DFT results

Within r2SCAN+U, Mg4VO5 (magnesium vanadium oxide) in I4/m is found to have a shear modulus of elasticity of 129 GPa and an elastic modulus (E) of 309 GPa.